Computed values

| Compound | Symmetry | System | Theory | Remark | Result |
|---|---|---|---|---|---|
| Ni4Ti3 | R-3, No. 148 | r2SCAN lattice parameters and atomic positions | HSE06 + Boltzmann transport with a constant mean free path | the same calculation in r2SCAN missed its lab check | apparent carrier density 1/(e·abs(⟨RH⟩)) at 295 K 2.05 ×10²² cm⁻³; Hall-effect mobility at 295 K per nm of carrier mean free path 1.75 cm² V⁻¹ s⁻¹ |
| PdSn3 | Cmce | r2SCAN structure, axes b < c < a | LAK + Boltzmann transport with a constant mean free path | the same calculation in r2SCAN missed its lab check | apparent carrier density 1/(e·abs(⟨RH⟩)) at 295 K 3.95 ×10²² cm⁻³; Hall-effect mobility at 295 K per nm of carrier mean free path 0.817 cm² V⁻¹ s⁻¹ |
| InNi2La2 | Pbam, No. 55 | after r2SCAN structural relaxation, unit cell with c < a < b | PBEsol + Boltzmann transport with a constant mean free path | the same calculation in r2SCAN missed its lab check; so anisotropic that a polycrystal's value can lie far from the mean | apparent carrier density 1/(e·abs(⟨RH⟩)) at 295 K 1.71 ×10²² cm⁻³; Hall-effect mobility at 295 K per nm of carrier mean free path 1.74 cm² V⁻¹ s⁻¹ |
| NbS3-HP | P21/m | r2SCAN structure, axes b < a < c | HSE06 + Boltzmann transport with a constant mean free path | the same calculation in r2SCAN missed its lab check; without dispersion, so weakly bound layers or chains may lie too far apart; so anisotropic that a polycrystal's value can lie far from the mean; numerically unsure, as it hardly conducts in one direction | apparent carrier density 1/(e·abs(⟨RH⟩)) at 295 K 0.159 ×10²² cm⁻³ |
| AlTiAu2 | Fm-3m, No. 225 | r2SCAN lattice parameters and atomic positions | HSE06 + Boltzmann transport with a constant mean free path | the same calculation in r2SCAN missed its lab check; the lattice has imaginary phonons at 295 K in one or more functionals | apparent carrier density 1/(e·abs(⟨RH⟩)) at 295 K 1.57 ×10²² cm⁻³; Hall-effect mobility at 295 K per nm of carrier mean free path 2.95 cm² V⁻¹ s⁻¹ |
| hexagonal titanium diboride | - | r2SCAN lattice parameters and atomic positions | LAK + Boltzmann transport with a constant mean free path | the same calculation in r2SCAN missed its lab check | apparent carrier density 1/(e·abs(⟨RH⟩)) at 295 K 0.339 ×10²² cm⁻³; Hall-effect mobility at 295 K per nm of carrier mean free path 8.43 cm² V⁻¹ s⁻¹ |
| Sn4Ni3 | C2/m, No. 12 | relaxed using the r2SCAN functional, b the shortest axis and a the longest | PBEsol + Boltzmann transport with a constant mean free path | the same calculation in r2SCAN missed its lab check; so anisotropic that a polycrystal's value can lie far from the mean | apparent carrier density 1/(e·abs(⟨RH⟩)) at 295 K 1.92 ×10²² cm⁻³; Hall-effect mobility at 295 K per nm of carrier mean free path 2.32 cm² V⁻¹ s⁻¹ |
| NiHf6Sb2 | P-62m, No. 189 | r2SCAN lattice parameters and atomic positions | LAK + Boltzmann transport with a constant mean free path | the same calculation in r2SCAN missed its lab check; so anisotropic that a polycrystal's value can lie far from the mean | apparent carrier density 1/(e·abs(⟨RH⟩)) at 295 K 0.315 ×10²² cm⁻³ |